DFT results

With r2SCAN+rVV10//rev-vdW-DF2, we obtain for atomic Ta adsorbed on Al-terminated Al3Ta(110) precovered with 8.6 F per nm² (1.4 nm² cell) (remark: the same calculation in rev-vdW-DF2 missed its lab check on clean surfaces; the surface itself rearranges) a formation energy (against Ta(s)) of 1.79 eV and a change in adsorption energy from the clean surface (positive if weaker) of -0.62 eV. Calculations on the breaking of the Si-N bond by H$_{2}$PO$_{4}$⁻(aq) in SiN_x modeled as the cluster Si(NH$_{2}$)$_{2}$(OH)-N(SiH$_{3}$)$_{2}$ (3 further explicit waters, etchant at 1 mol/L, associative path) with r2SCAN-D4/SMD//B3LYP-D4 (remark: this method missed its lab check; ωB97M-V's Si-N barriers are far below those from measured etch rates) yield a Gibbs energy barrier at 25 °C (largest rise from the reactants or any minimum reached first) of 33.5 kJ/mol and a log10 of the Eyring rate per bond in s⁻¹ (25 °C, 1 mol/L of etchant) of 6.9. With PBEsol ΔSCF on r2SCAN geometries, we obtain for an Al atom (bonded to 1 O at 1.90 Å and 5 Ti at 2.76 to 3.14 Å; 2.7 Å from the defect's centre; in the electrode's outer plane) at a Ti vacancy (in the electrode's outer plane) in a stack of monoclinic HfO2(001) between Ti3AlC(001) electrodes (remark: atoms' shifts narrowly missed their lab check; one small model of the interface; atoms move off their sites; the stack's own moments are left out; the frozen core made Al's shifts 12% off in test molecules) a core-level Al 2p binding-energy shift (relative to the same atom without the defect) of 0.64 eV, an initial-state part of the Al 2p shift (relative to the same atom without the defect) of 0.53 eV and a final-state (screening) part of the Al 2p shift (relative to the same atom without the defect) of 0.11 eV. With HSE06 ΔSCF on r2SCAN+rVV10 geometries, we obtain for a surface In atom (bonded to 5 O, and to N of the adsorbate; 0.9 Å below the adsorbate-free surface's top heavy atom; one of 2 alike) beside intact adsorbed Hf(NEtMe)4 on bare bixbyite In2O3(111) (coverage 0.56 per nm²) (remark: its lab check passed, but had no case like this; its calibration, in a metal, may not carry over) a core-level In 3d5/2 binding energy (from the vacuum level of the adsorbate-free surface, calibrated to one measured line) of 449.49 eV. With r2SCAN-D4/SMD//B3LYP-D4 with no outer waters, we obtain for the aqueous equilibrium [Cu(C2H3O2)2]⁻ + C2H3O2⁻ ⇌ [Cu(C2H3O2)3]²⁻ (ligand, in any protonation state: acetate) (remark: the same calculation in ωB97M-V/SMD missed its lab check; the method's mean absolute error on like measurements is 10.1 log units) a log10 of the binding constant at 25 °C of -4.4. Calculations on a single W adatom on the Mo(110) surface whose outermost layer is one-quarter Zn with transition-state theory on r2SCAN+rVV10 (remark: not checked against measurements; the added element's arrangement is assumed) yield a rate per path of hopping in the easiest direction (25 °C) of 4.3e-16 s⁻¹, a rate per path of hopping in the easiest direction (100 °C) of 1.6e-10 s⁻¹, a rate per path of hopping in the easiest direction (250 °C) of 0.00034 s⁻¹ and a rate per path of hopping in the easiest direction (400 °C) of 1.1 s⁻¹. Calculations on $\mathrm{F_{N}}$-$\mathrm{P_{N}}$ in wurtzite gallium(III) nitride (charge +2, Cs symmetry, local vibrational mode: the highest of 4, in a phonon gap) with RPBE at r2SCAN's lattice (remark: its lab check passed, but had no case like this) yield a harmonic wavenumber (72-site cell, one k-point) of 506 cm-1. With r2SCAN+rVV10, we obtain for the etch step NF3(g) → F (on 1 W) + NF2 (on 1 O) (NF3 breaking its N-F bond) on uncovered monoclinic WO$_{3}$ (001) (1.08 nm² cell) (remark: not checked against measurements) an adsorption energy before reaction (negative if bound) of -0.51 eV and a reaction energy (from the separated reactants to the product) of -0.74 eV.